DFT results

Ba3RuO6 [C2/m, No. 12] / MACE-MPA-0 (machine-learned potential) (remark: without LO-TO splitting) / highest Γ-point phonon frequency: 654 cm⁻¹
AgLi2IrH6 [P-3m1, No. 164], -1% biaxial strain in the (0001) plane / HSE06+BSE / binding energy of the first direct exciton: 0.500 eV / RI at 589 nm (incl. excitons): 2.204